{"formula": "SrB₄O₆F₂", "sg": "P-1, no. 2", "xc": "DFT (r2SCAN)", "CBM effective mass [m_0]": 0.65}
{"formula": "LaHS", "sg": "P6₃/mmc, no. 194", "xc": "DFT (r2SCAN)", "CBM effective mass [m_0]": 0.48}
{"formula": "CuInCl₄", "sg": "I-4, no. 82", "xc": "r2SCAN+rVV10", "CBM effective mass [m_0]": 0.49}
{"formula": "BaH2SiP4O14", "sg": "P-1", "xc": "DFT (r2SCAN)", "CBM effective mass [m_0]": 0.56}
{"formula": "Fr₄RhO₄", "sg": "C2/m, no. 12", "xc": "r2SCAN+rVV10", "CBM effective mass [m_0]": 4.60}
{"formula": "NaAc₂US₆", "sg": "R3, no. 146", "xc": "r2SCAN+rVV10", "CBM effective mass [m_0]": 13.00}
{"formula": "C10H8Ag3ClN2O4S2", "sg": "C2/c", "xc": "r2SCAN+rVV10", "CBM effective mass [m_0]": 3.70}
{"formula": "KCa(NH2)3", "sg": "P21/c", "xc": "DFT (r2SCAN)", "CBM effective mass [m_0]": 0.49}
{"formula": "TiSnS3", "sg": "Pnma", "xc": "r2SCAN+rVV10", "CBM effective mass [m_0]": 1.10}
{"formula": "K₃USn₂Se₆", "sg": "C2/m, no. 12", "xc": "r2SCAN+rVV10", "CBM effective mass [m_0]": 9.40}
{"formula": "Cs₂KSn₂Br₇", "sg": "I4/mmm, no. 139", "xc": "r2SCAN+rVV10", "CBM effective mass [m_0]": 0.26}
{"formula": "VO2F", "sg": "Cc", "xc": "DFT (r2SCAN)", "CBM effective mass [m_0]": 3.00}